Computed values

Compound, Symmetry, Case, Functional, Remark, Result
TiAl (titanium aluminide), P4/mmm, "CuAu-type (L1₀), relaxed shear in the (001)[100] slip system", DFT (r2SCAN), "run without spin, though a magnetic state lies lower at the highest stress; past the first instability in r2SCAN", strain energy at 21% shear strain 221.6 meV per atom; strain energy at 22% shear strain 236.8 meV per atom; strain energy at 22.8% shear strain 248.0 meV per atom; strain energy at 23.6% shear strain 260.3 meV per atom
lone iron adatom on otherwise adsorbate-free β-Si₃N₄(0001), -, unreacted with the surface, DFT (PBEsol), "the same calculation in r2SCAN+rVV10 missed its lab check; the surface is metastable, as it has a lower form", "−E_ads, relative to the free atom (positive for stable adsorption) 5.15 eV"
bare bixbyite Y2O3(111), -, "etch step *OH + *OH → *O + H2O(g) (H2O forming from OH and a neighbouring OH; once the site has reacted with 2 HBr), 1.94 nm² cell", r2SCAN+rVV10, the initial surface may have a lower form, highest occupied level of the slab relative to the vacuum level before reaction -5.91 eV; lowest unoccupied level of the slab relative to the vacuum level before reaction -2.38 eV
amorphous oxide with a metal composition of In:Ga:Zn = 2:1:3, -, "O atom (bonded to 2 In and 1 Zn at 2.06 to 2.17 Å), undefected host, quenched structure no. 7", HSE06 on r2SCAN geometries, such values missed their lab check; a learned potential made the glass, C_Q(¹⁷O) -2.32 MHz
RhAl, Pm-3m, "V on Al's site, rich limits set by the pure elements or spontaneous vacancies, ignoring other compounds", optB86b-vdW on r2SCAN geometries, not checked against measurements, dissolution energy of V from bulk V (Rh-rich) -0.11 eV; dissolution energy of V from bulk V (Al-rich) 1.62 eV
reaction HfCp(NH)Cl2* + H* → HfCp(NH)Cl* + HCl* on Hf/N-terminated HfN(100), -, -, RPBE//rev-vdW-DF2, "the surface itself rearranges; freeing the products takes more than this barrier; only an estimate, as no saddle converged; a reactant or product has no intact minimum", activation energy relative to the separately adsorbed reactants 1.41 eV
the gas-phase protolysis MoO2(acac)2 + HN(CH3)2 → MoO2(N(CH3)2)(acac) + Hacac, -, "Hacac: acetylacetone (enol), acac: acetylacetonate", ωB97X-D3(BJ), -, "Mo–O bond distance (reacting bond, first reactant) 2.00 Å; Mayer bond order (MBO) of the reactive Mo–O bond in the first reactant 0.95; Mo Hirshfeld charge (first reactant) 0.93 e; separation between the H and N atoms of the second reactant's reacting bond 1.01 Å; Mayer bond index for the H-N bond that reacts in the second reactant 0.98"
uncovered (111) face of aluminum, -, "N atom (in H3N2; bonded to 2 H and N, and to Al of the surface) of the adsorbed product of the step N2H4 → NHNH2* + H* (N2H4 dissociates at a bond to H), adsorbed at an areal density of 0.91/nm²", PBEsol ΔSCF on r2SCAN+rVV10 geometries, "its lab check passed, but had no case like this; the product may have lower forms", N 1s core-level binding energy relative to EF (calibrated against one experimental peak) 401.03 eV
zinc-blende GaAs, F-43m, "interstitial N, charge -1, Cs symmetry, local vibrational mode: the highest of 3", RPBE at r2SCAN's lattice, -, harmonic frequency calculated in the 64-atom host supercell with one k-point 768 cm-1
"Si_Ga substitutional defect near the SiO₂/GaN interface, polar-face model", -, "3.3 Å inside GaN from its Ga-polar (0001) interface with SiO₂ (interface 1), bonded to 4 N", TASK, one site in one model; the same calculation in HSE06 missed its lab check, "E(+1/0) − EV, with EV of GaN 2.36 eV"
fluorinated α-Al₂O₃(0001) with 15.3 F/nm², -, "reaction Al(NH2)* + 2 F* → Al vacancy + AlF2(NH2)(g) at a top Al atom (originally bonded to 3 O and 3 F), 1.37 nm² slab cell", RPBE//r2SCAN+rVV10, not checked against measurements, energy cost of releasing the etch product from the surface into the gas phase 2.38 eV
the gas-phase protolysis Cu(acac)2 + (CH3)2NNH2 → Cu(CH3N(CH3)NH)(acac) + Hacac, -, "Hacac: acetylacetone (enol), acac: acetylacetonate", r2SCAN-D4//ωB97X-D3(BJ), the same calculation in ωB97M-V missed its lab check on transition metals' reaction enthalpies, enthalpy change from reactants to products at 298 K 72.5 kJ mol⁻¹